First-principles data

amorphous In-Ga-O with In:Ga = 2:1, O atom (bonded to 4 In; to 3 In without the defect; 3.35 Å from the defect) at an O vacancy (charge +2; the missing O was bonded to 2 In and 1 Ga; nearest metals Ga at 2.0 Å, In at 2.3 Å, In at 2.5 Å, Ga at 2.7 Å and In at 3.0 Å) / HSE06 on r2SCAN geometries (remark: such values missed their lab check; a learned potential made the glass) / electric quadrupole coupling constant C_Q of the O-17 nucleus: 3.25 MHz
amorphous In-Ga-O with In:Ga = 1:5, O atom (bonded to 4 Ga; to 3 Ga without the defect; 2.81 Å from the defect) at an O vacancy holding one H (charge +1; as H on metal; the missing O was bonded to 1 In and 2 Ga; nearest metals Ga at 1.7 Å, Ga at 1.8 Å, In at 2.6 Å, Ga at 3.3 Å and In at 3.7 Å) / LAK on r2SCAN geometries (remark: such values missed their lab check; a learned potential made the glass) / electric quadrupole coupling constant C_Q of the O-17 nucleus: -1.89 MHz
amorphous indium gallium zinc oxide with an atomic ratio of In:Ga:Zn = 3:2:1, O atom (bonded to 2 Ga and 1 Zn; 3.86 Å from the defect) at interstitial H (charge -1; as H on metal; nearest metals Zn at 1.7 Å, Zn at 1.8 Å, Ga at 3.1 Å, Zn at 3.1 Å and Ga at 3.2 Å) / LAK on r2SCAN geometries (remark: such values missed their lab check; a learned potential made the glass; usually not the lowest form at this charge) / electric quadrupole coupling constant C_Q of the O-17 nucleus: 4.68 MHz
amorphous In-Ga-Zn oxide (In:Ga:Zn = 1:4:1), O atom (bonded to 3 Ga; 2.81 Å from the defect) at an O vacancy (charge +2; the missing O was bonded to 2 Ga and 1 Zn; nearest metals Ga at 2.3 Å, Zn at 2.4 Å, Ga at 2.6 Å, Ga at 3.5 Å and Ga at 3.6 Å) / DFT-r2SCAN (remark: such values missed their lab check; a learned potential made the glass) / electric quadrupole coupling constant C_Q of the O-17 nucleus: 4.99 MHz / electric field gradient asymmetry parameter: 0.68